DFT results

crystal & symmetry & theory & E$_{form}$ [eV atom⁻¹] \\
\hline
Ag16Mg7Ga8GeF56 & C2/m & r2SCAN & -2.49 \\
Bi$_{5}$La$_{3}$O$_{12}$ & #217 & HSE06 & -2.09 \\
NiSmTi & #129 & r2SCAN & -0.30 \\
Fe$_{2}$Ge$_{2}$Mg$_{2}$N & #12 & r2SCAN & -0.22 \\
CuNaTe & #129 & r²SCAN+rVV10 & -0.57 \\
TlCdI3 & Pnma & r²SCAN+rVV10 & -0.72 \\
MoO$_{2}$V & #166 & r2SCAN & -1.51 \\
BiIn$_{3}$S$_{2}$ & #139 & r²SCAN+rVV10 & -0.37 \\